DFT results

At the r2SCAN+rVV10 level, Rb₃K₂NpS₆ (space group No. 12) shows a m_h* along c of 3.5 m_0, a hole effective mass along a* of 6.3 m_0 and a m_h* (∥ b) of 12 m_0. At the r2SCAN level, KNpO2(CO3) (space group P63/mmc) shows an in-plane (ab) hole effective mass of 39 m_0.